r²SCAN gives K2Na3GaBr6 [C2/m] a r2SCAN gap without the coupling of 3.77 eV. r²SCAN gives Cs₂PS₅ [P1̄, triclinic] a r2SCAN gap without the coupling of 2.46 eV. r²SCAN predicts that Cs2SnBr5Cl [I4mm] has a r2SCAN gap without the coupling of 1.78 eV. r²SCAN predicts that Au₂Cs₆BrCl₃ [C2/m, monoclinic] has a r2SCAN gap without the coupling of 3.53 eV. r²SCAN predicts that jeppeite (Ti₆K₂O₁₃) has a r2SCAN gap without the coupling of 3.29 eV. In experiments on it, the band gap is 3.5 eV (powder). r²SCAN predicts that scheelite-type YAsO₄ has a r2SCAN gap without the coupling of 4.91 eV. r²SCAN predicts that Rb2GeW3O12 [C2] has a r2SCAN gap without the coupling of 3.23 eV. r²SCAN predicts that MgY₂BaO₅ [Immm, orthorhombic] has a r2SCAN gap without the coupling of 3.48 eV.